Simulation summary

AuIn (Cmcm), (112) surface | r2SCAN+rVV10 | WF: 4.4 eV
trigonal CLu₃Na (#164) | r2SCAN+rVV10 | ΔEf: -0.2 eV atom⁻¹
monoclinic BiCa₂F (#14) | DFT-HSE06 | computed band gap Eg: 1.6 eV
tetragonal BaCoNd₂S₅ (#140) | DFT-r2SCAN | mass per unit volume: 5.10 g/cm³ | ΔE vs. competing phases: 7 meV atom⁻¹
Tm2SiO5 (P21/c) | B3LYP (remark: 4f levels left out) | computed band gap Eg: 6.7 eV
magnesium-doped GaAs containing 45 mol% AlAs, with a dopant concentration of 10^18.6 cm⁻³, after growth in 10^−1 bar of hydrogen at 700 °C and anion share 1 followed by annealing at 450 °C | VASP (PBEsol with hybrid band edges) | base-10 logarithm of the hole concentration per cm³: 18.31 | log10 of the solubility limit in cm⁻³: 18.26 | supersaturation of the dopant: 0.119 eV
KNaLu2O4 (R-3m) | DFT-HSE06 | computed band gap Eg: 5.5 eV
orthorhombic ordered In₀.₂₅Ga₀.₅Al₀.₂₅As (#31) | DFT-HSE06 | computed minimum direct band gap: 1.42 eV
CuAlS2 with 10% CuGaS2, doped with 10^20.5 cm⁻³ Zn and 10^20.5 cm⁻³ Ag, grown at 950 °C with anion share 1 and copper share 1 | VASP (PBEsol with hybrid band edges) | log10 of the solubility limit in cm⁻³: 21.10 | supersaturation of the dopant: -0.152 eV
YMg (B₂) with the Mg-richness parameter set to 0 | Quantum ESPRESSO (PBE, unrelaxed) | γ_avg: 0.958 J/m² | A_{100}/A_total: 39.3 % | fractional area of the dominant facet family: 58.7 %
tetragonal InPoTh (#139), (001) surface plane | the study of adsorption in BEEF-vdW (on RPBE's structures) | σ_BEEF-vdW(ΔE_ads(C)): 0.12 eV | BEEF-vdW uncertainty in the adsorption energy of CO: 0.14 eV | Bayesian error estimate (BEEF-vdW) for the difference in carbon and CO adsorption energies: 0.22 eV
rhombohedral Ga₂GeMgO₆ (#146) | r2SCAN+rVV10 | magnetic moment per atom: 0.0 μ_B/atom
tetragonal OPaTe (#129) | DFT-r2SCAN | largest local moment: 0.78 μB | μ_0M_s: 0.17 T | magnitude of the spin polarization at the Fermi level: 77 %
cubic Ac₂Ce₂O₇ (#227) | DFT-r2SCAN | ΔEf: -3.7 eV atom⁻¹
half-Heusler MgNiSb (F-43m), (331) surface, no spin | DFT-r2SCAN | surface energy γ: 1.1 J/m²
3R-Ta2CS2 (R-3m) | r2SCAN+rVV10 | magnetic moment per atom: 0.0 μ_B/atom
O in Al10Ga36In2N48 at +1.5% strain | HSE (32% exact exchange) | energy relative to the unstrained binaries: 20 meV per cation
orthorhombic Au₂Ba₃Cu₂ (#71) | DFT-PBE | mass per unit volume: 6.99 g/cm³ | atomization energy per atom: 3.07 eV atom⁻¹ | density of states at the Fermi energy: 0.67 per eV per atom
H|Ge2|CH3 at +3% strain with 7.5×10¹² electrons per cm² | Quantum ESPRESSO (PBE, charged gate) | Stark shift of the band gap: -30 meV | gate bias voltage: 0.975 V | capacitance-equivalent oxide thickness: 2.19 nm
Si: silicon with 1 B and 1 P added, and 4 Si removed, structure 2d03fe | Our DFT code (PBEsol) | energy difference ΔE with respect to the starting configuration: 0.56 eV
tetragonal AlBaPd (#129), (001) surface plane | DFT-r2SCAN | WF: 2.0 eV
monoclinic In₂Li₂O₅Zn (#8) | DFT-r2SCAN | computed minimum direct band gap: 2.85 eV
orthorhombic Cs₆PtTe (#38) | rev-vdW-DF2 | computed band gap Eg: 0.0 eV
trigonal Co₅Ni₂₆Si₁₂ (#150) | DFT-r2SCAN | mass per unit volume: 7.79 g/cm³ | ΔE vs. competing phases: 32 meV atom⁻¹ | atomization energy per atom: 5.08 eV atom⁻¹ | density of states at the Fermi energy: 0.57 per eV per atom